HSE06 predicts that a neutral Co vacancy (next to 1 Pd and 6 Te) in Co2PdNiTe6 in R3 (30-atom cell, from the pure elements) (remark: doubtful: it includes the strain energy of another functional's geometry) has an E_f of -0.01 eV.
MS1 predicts that a neutral Y vacancy in AuCu3-type YPd3 (32-site supercell, μ_Pd at the Pd-rich limit) (remark: doubtful: it includes the strain energy of another functional's geometry) has an E_f of 2.31 eV.
WC predicts that a neutral Sn-on-Ge antisite in SnGeTe2 in Fdd2 (32-atom cell, from the pure elements) (remark: doubtful: it includes the strain energy of another functional's geometry) has an E_f of -0.45 eV.
PET-OMAD-S (machine-learned potential) gives a neutral Pb vacancy (next to 3 S and 3 Te) in ordered PbS0.5Te0.5 in P-1 (pure-element reservoirs, 32-atom supercell) an E_f of 1.39 eV.